Computed values

r2SCAN gives a neutral Ta vacancy (VTa) in Nb6Ta in I4/mmm (tantalum-rich, 35 atoms/cell) a formation energy of 2.86 eV.

HSE06 predicts that neutral interstitial Ta (Ta_i) in TaVO4 in C2/m (36-atom simulation cell) has a largest shift of a host atom of 0.786 Å.

LDA predicts that the (100) face of CuPd2Zr in I4/mmm (thickness t = 7.9 Å) has a work function of 4.51 eV.

HSE06 gives a neutral O vacancy (Vac_O) in VPbAsO6 in P312 (27-atom simulation cell) (remark: doubtful) a theoretical widest gap near the Fermi level of 1.984 eV.

r2SCAN gives Sn3AuLi2Sr3 in R32 a formation energy of -0.66 eV/atom.

MACE-MPA-0 (machine-learned potential) predicts that the (010) face of Ru3TiSc2Si3 in Amm2 (thickness t = 17.4 Å) has a surface energy of 2.05 J/m2.

HSE06 predicts that In substituting for Hg in Cu2HgI4 in P-42m (1 in 4) (remark: doubtful: it includes the strain energy of another functional's geometry) has a substitution energy of 0.23 eV.

DD-RSH-CAM gives a Cd dopant on a Hg site (CdHg) in Zn4HgS4Se in R3m (1/4 substitution) a theoretical widest gap near the Fermi level of 2.496 eV and a theoretical gap between filled and empty levels of 2.496 eV.

MS-PBEl predicts that a neutral S vacancy (VS) (site 1 of 3) in Nb2PdS6 in C2/m (27-atom cell, μi = μi(pure element)) (remark: doubtful: it includes the strain energy of another functional's geometry) has a formation energy of 2.07 eV.

SOGGA11 gives Cr2Mn3RbS8 in C2/m a density of states within about 0.4 eV of the Fermi level of 0.586 states/eV per atom, a spin polarisation near the Fermi level of -27.79 % and a largest spin moment on one atom of 2.582 μB.

rVV10 predicts that a two-dimensional crystal of Sn2MoHfSe8 in C2/m (2 layers thick) (remark: not the ground state; doubtful: the cells may differ in a second way, such as a distortion that only some of them made, so their differences needn't come from the stated change) has a density of states within about 0.2 eV of the Fermi level of 0.401 states/eV per atom, a spin polarisation near the Fermi level of 13.66 % and a largest spin moment on one atom of 0.440 μB.

optPBE-vdW predicts that an Y dopant on a Ta site (YTa) in Ta2SrBa3O9 in P-3m1 (1/4 substitution) has a theoretical widest gap near the Fermi level of 3.035 eV and a theoretical gap between filled and empty levels of 0.000 eV.

Measurements on Si (Fd-3m) find a smallest direct gap of 3.4 eV (298 K, at Γ). PBEsol predicts that c-Si has a theoretical smallest direct gap of 2.519 eV.

PBEsol gives a (110) surface slab of GaPtCoMn (thickness of about 8 Å, with substitution of the outermost Co by Ni) a mean distance to the nearest neighbour of 2.504 Å, a height between the outermost atoms of 6.610 Å and a distance from a replaced site to the nearest atom of the rest of the film of 2.420 Å.

r²SCAN+D3(BJ) predicts that Rh substituting for Si in hexagonal WSi2 in P6222 (1 in 18) has a substitution energy of 0.39 eV.

r2SCAN gives A15 IrMo3 a density of states within about 0.4 eV of the Fermi level of 1.056 states/eV per atom.

HSE06 gives a neutral O vacancy (VO) (next to 1 Sn) in SnLa6O12 in R-3 (38-atom cell, μi = μi(pure element)) (remark: doubtful: it includes the strain energy of another functional's geometry) a formation energy of -2.19 eV.

HSE06 gives a neutral Zn-on-Mg antisite in MgCd2ZnS4 in R3m (32-atom cell) a theoretical widest gap near the Fermi level of 2.511 eV and a theoretical gap between filled and empty levels of 2.511 eV.

HSE06 predicts that GaCrV2O6 in R3 (remark: doubtful) has a theoretical widest gap near the Fermi level of 2.539 eV.

PBEsol gives the (001) surface of SrAg2Te2 in C2/c (13.5 Å film) a theoretical smallest direct gap of 0.852 eV.

r2SCAN predicts that a Cd dopant on a Fe site (CdFe) in Fe3Ge in Pm-3m (1/24 substitution) (remark: doubtful: it includes the strain energy of another functional's geometry) has a substitution energy of 2.14 eV.

PBEsol predicts that the (11-20) face of Cu4Ni3Co in R3m (thickness t = 4.9 Å) has a surface energy of 2.38 J/m2.

r²SCAN+rVV10 predicts that Pt4NiAl5 in Cmmm has a density of states within about 0.4 eV of the Fermi level of 0.355 states/eV per atom.

SCAN+rVV10 predicts that a Pt dopant on an Au site (PtAu) (site 2 of 2) in Au3O4 in P2_1/c (1/12 substitution) (remark: doubtful: it includes the strain energy of another functional's geometry) has a substitution energy of -0.96 eV.

LDA predicts that the (110) face of AlNi2Ti in Fm-3m (thickness t = 8.2 Å) (remark: doubtful: it includes the strain energy of another functional's geometry) has a surface energy of 2.17 J/m2.

revPBE0 predicts that Zn7S6Te in Cm has a theoretical widest gap near the Fermi level of 2.890 eV and a theoretical gap between filled and empty levels of 2.890 eV.

LDA predicts that CdHgSTe in R3m has a theoretical gap between filled and empty levels of 0.000 eV.

HSE06 gives Hf substituting for Sr (12-fold site) in Sr6ZnIn in C2/m (1 in 24) a density of states within about 0.4 eV of the Fermi level of 0.804 states/eV per atom.

PBEsol predicts that Se substituting for As (site 1 of 2) in Cd2Sn2As3Sb in C2 (1 in 12) (remark: doubtful) has a substitution energy of -0.27 eV.

HSE06 gives the (001) surface of IrBiSe in P213 (6.3 Å film) an electron affinity of 4.14 eV.

PBEsol gives the (100) face of CaCsBr3 in Cmcm (thickness t = 6.4 Å) an electron affinity of 1.62 eV.

HSE06 gives a Ge dopant on an Al site (GeAl) in AlAgSSe in I2_12_12_1 (1/8 substitution) (remark: doubtful: it includes the strain energy of another functional's geometry) a substitution energy of 3.19 eV.